Simulation summary

InGaZnO4 with an amorphous structure, Ga atom (bonded to 4 O; 3.75 Å from the defect) at an O vacancy (charge +2; the missing O was bonded to 1 In and 3 Zn; nearest metals Zn at 2.2 Å, In at 2.2 Å, Zn at 2.4 Å, Zn at 2.5 Å and Zn at 3.3 Å) by LAK on r²SCAN geometries (remark: such values missed their lab check; a learned potential made the glass) → ⁷¹Ga quadrupole coupling C_Q (eQV_zz/h) -7.6 MHz